Computed values

| compound | case | method | remark | harmonic wavenumber (intensity-weighted mean) [cm-1] |
|---|---|---|---|---|
| hydroxylated (1$\bar{1}$02) face of α-Al$_{2}$O$_{3}$ with 4.1 singly coordinated and 4.1 multiply coordinated OH groups per nm² | band of the antisymmetric C-H stretch of CH3 bonded to Si (6 modes per cell) at the reacting site after the step O-H* + SiMe3(NMe2) → O-SiMe3* + HNMe2, 1.2 nm² per periodic cell | rev-vdW-DF2 | such values missed their lab check in r2SCAN+rVV10; the product may have lower forms | 2996 |
| Si(100)-(2×1) with coadsorbed NH$_{2}$ and H (one pair per dimer, all NH$_{2}$ along one edge of the dimer row) | band of the Mo-Cl stretch of Cl bonded to Mo (mixed with the wag of NH2 bonded to Si; motion of the slab's own bonds; 2 modes per cell) at the reacting site after the step N-H* + MoO2Cl2 → N-MoO2Cl* + HCl, 1.2 nm² per periodic cell | DFT-PBEsol | the product may have lower forms | 424 |